Calculated properties

With r²SCAN, we obtain for Al$_4$Pd$_3$La$_2$Si [#115] a R(450 nm) of 53 %, a R(550 nm) of 57 %, a R(633 nm) of 56 % and a R(650 nm) of 55 %.
With r2SCAN+rVV10, we obtain for CuBaAs [#194] a R(450 nm) of 38 %, a R(550 nm) of 44 %, a R(633 nm) of 45 % and a R(650 nm) of 44 %.
With r²SCAN, we obtain for Cu$_4$Mg$_3$Ge$_4$ [#71] a R(450 nm) of 52 %, a R(550 nm) of 51 %, a R(633 nm) of 51 % and a R(650 nm) of 52 %.
Calculations on MoIr2 [Cmcm] with r²SCAN yield a R(450 nm) of 63 %, a R(550 nm) of 62 %, a R(633 nm) of 61 % and a R(650 nm) of 61 %.
With r2SCAN+rVV10, we obtain for SnSb$_{11}$ [#156] a R(450 nm) of 77 %, a R(550 nm) of 77 %, a R(633 nm) of 73 % and a R(650 nm) of 72 %.
With r²SCAN, we obtain for ZnTi$_{10}$Sb$_5$ [#97] a R(450 nm) of 40 %, a R(550 nm) of 43 %, a R(633 nm) of 49 % and a R(650 nm) of 50 %.
Calculations on La3Ru2Ga9 [Immm] with r²SCAN yield a R(450 nm) of 53 %, a R(550 nm) of 58 %, a R(633 nm) of 51 % and a R(650 nm) of 52 %.
With r²SCAN, we obtain for Zn$_2$CuGeSe$_4$ [#121] a R(450 nm) of 26 %, a R(550 nm) of 22 %, a R(633 nm) of 26 % and a R(650 nm) of 25 %.